DFT results

CoSi2 (space group Fm-3m), interstitial H | LAK + defect scattering theory (remark: not checked against measurements) | residual resistivity in the dilute limit 1.30 μΩ cm per at.%